| crystal | symmetry | system | theory | remark | result |
|---|---|---|---|---|---|
| polar orthorhombic (Pca21) ZrO$_{2}$ | - | (111) thin film under +1% biaxial strain | r²SCAN+rVV10 | - | mass per unit volume 5.968 g cm⁻³; effective polar optical phonon frequency 297 cm-1 |
| substitutional Ti on the Al site at the Σ3 (112)[1-10] symmetric tilt grain boundary of CsCl-type NiAl | - | one solute per 0.80 nm² of boundary area | RPBE | not checked against measurements | Rice-Wang ΔW$_{sep}$ per solute, most favorable free-surface site on either side of the fracture (< 0 embrittling) -0.04 eV |
| monoclinic HfO2 | P21/c | vacancy of O next to interstitial H, charge +1, at a 3-fold site of O, C1 symmetry, local vibrational mode: the highest of 2 | HSE06 at r²SCAN's lattice | the H fills the vacancy | vibrational frequency in the harmonic approximation 1348 cm-1 |
| H abstraction from adsorbed AlH$_{2}$(N(CH$_{3}$)$_{3}$), giving AlH(N(CH$_{3}$)$_{3}$)* + H*, on Al/Sc-terminated Al$_{3}$Sc(111) | - | - | RPBE//rev-vdW-DF2 | this method puts whole depositions too far uphill | surface reaction energy ΔE, each adsorbate in its own cell 0.03 eV |
| gaseous Pt(PF3)2 | - | name: bis(trifluorophosphine)platinum | binary-encounter-Bethe (BEB) theory on Hartree-Fock orbitals with an ωB97M-V threshold | not checked against measurements; Hartree-Fock's electronic state may differ from DFT's | electron-impact TICS at 10 eV 0.125 Å²; electron-impact TICS at 12 eV 0.640 Å²; electron-impact TICS at 15 eV 1.88 Å²; electron-impact TICS at 20 eV 3.90 Å²; electron-impact TICS at 30 eV 8.43 Å²; electron-impact TICS at 50 eV 13.3 Å² |
| alpha-quartz O$_{2}$Si | - | F$_{\mathrm{i}}$ center, charge state +1 | r2SCAN meta-GGA | metastable, as the same atoms form a lower defect; a lower, rearranged state exists | O Bader charge averaged over 2 atoms located 2.9 Å from the center of the defect -1.60 e; q$_{Bader}$(Si) for one atom 3.0 Å from the defect center 3.23 e; q$_{Bader}$(O) for one atom 3.4 Å from the defect center -1.62 e; q$_{Bader}$(Si) for one atom 3.4 Å from the defect center 3.24 e; q$_{Bader}$(O) for one atom 3.5 Å from the defect center -1.60 e; q$_{Bader}$(O) for one atom 3.7 Å from the defect center -1.59 e |
| non-crystalline In–Ga–Zn oxide with [In]:[Ga]:[Zn] = 1:1:4 | - | O atom (neighbours Zn at 1.91 Å (which has 3 O), Zn at 1.96 Å (4 O), Zn at 1.98 Å (4 O), Zn at 2.02 Å (4 O); 2.9 Å from the defect) at an O vacancy (charge +2; the missing O was bonded to 1 In, 1 Ga and 1 Zn; nearest metals In at 2.2 Å, Zn at 2.3 Å, Ga at 2.8 Å, Zn at 3.1 Å and Zn at 3.4 Å) | LAK on r²SCAN geometries | such values missed their lab check; a learned potential made the glass; the sign means little, as η is near 1 | C_Q(¹⁷O) -1.17 MHz; η (EFG) 0.90 |
| non-crystalline In–Ga–Zn oxide with [In]:[Ga]:[Zn] = 2:1:2 | - | O atom (bonded to 3 In and 1 Zn; 3.19 Å from the defect) at an O vacancy holding two H (charge 0; as two H on metals; the missing O was bonded to 1 In, 1 Ga and 2 Zn; nearest metals Zn at 2.0 Å, Zn at 2.0 Å, Ga at 2.5 Å, In at 2.8 Å and Zn at 3.1 Å) | HSE06 on r²SCAN geometries | such values missed their lab check; a learned potential made the glass; includes a lasting rearrangement of the glass; the sign means little, as η is near 1 | C_Q(¹⁷O) -3.85 MHz |